First-principles data

With DD-PBE0 on HSE06 geometries, we obtain for a substitutional strontium impurity at the hafnium site next to a substitutional tantalum impurity at the hafnium site in ferroelectric orthorhombic HfO2 (charge -2, spin 1/2, about C1 symmetry, nucleus: Hf with 7 O at 2.04 to 2.26 Å, 3.46 Å from the atom with the most spin) (remark: the electron may be partly the host's own) a net spin on the atom (in its Voronoi cell) of 0.005 electrons.